- CsPSSe2(1 1 0) surface [Immm, no. 71], d_slab = 22.7 Å: r²SCAN ionisation energy 5.0 eV
- RhPoAt [C2/m], sheet, 1 layer: HSE06+D3(BJ) ionisation energy 5.0 eV
- O4TaV(0 0 1) surface [P21/c, no. 14], d_slab = 7.5 Å: r²SCAN ionisation energy 4.6 eV
- PbSe5Sn4(1 0 0) surface [C2/m, no. 12], d_slab = 12.2 Å: HSE (remark: doubtful: the cells may differ in a second way, such as a distortion that only some of them made, so their differences needn't come from the stated change) ionisation energy 5.3 eV
- ordered GaSe0.75S0.25 [Cm, no. 8], two-dimensional (2D) nanosheet, thickness 1 layer: HSE06@PBE (remark: doubtful) ionisation energy 6.4 eV
- barium zinc oxide(1 0 0) surface [Pna21, no. 33], d_slab = 6.3 Å: HISS ionisation energy 4.5 eV
- Ag2GeHgSe4(1 0 0) surface [I-42m, no. 121], d_slab = 14.7 Å: r²SCAN ionisation energy 6.1 eV
- Sc2InAl2N5 [Imm2], (010) surface, 6.6 Å film: r²SCAN+D3(BJ)-ATM ionisation energy 4.2 eV